Computed values

- 5-fold site on the ScF₃(100) surface, reaction Sc(acnac)2* + F* → Sc vacancy + ScF(acnac)2(g) (acnac = 4-iminopent-2-en-2-olate) at a top Sc atom (originally bonded to 5 F), 1.62 nm² supercell: r²SCAN+rVV10 (remark: not checked against measurements; a state may be metastable; includes a rearrangement of the surface; the vacancy's form may be peculiar to r2SCAN+rVV10) E_des of the etch product 4.51 eV
- SnF₄(001), reaction Sn(OCH3)2* + 2 F* → Sn vacancy + SnF2(OCH3)2(g) at a top Sn atom (originally bonded to 6 F), 1.65 nm² supercell: rev-vdW-DF2//r²SCAN+rVV10 (remark: not checked against measurements) E_des of the etch product 3.63 eV
- CuCl(110), reaction Cu(NMe3)* + Cl* → Cu vacancy + CuCl(NMe3)(g) at a top Cu atom (originally bonded to 3 Cl), 1.60 nm² supercell: rev-vdW-DF2//r²SCAN+rVV10 (remark: not checked against measurements; the whole slab distorted, so it may not be the real surface) E_des of the etch product 1.53 eV
- Al₂O₃(0001) (α phase, bare surface), reaction AlCl3(CH3CN)* + 3 H* (on O) → Al vacancy holding 3 H + AlCl3(CH3CN)(g) at a top Al atom (originally bonded to 3 O), 1.37 nm² supercell: HSE06-D3(BJ)//r²SCAN+rVV10 (remark: not checked against measurements; a state may be metastable) E_des of the etch product 3.15 eV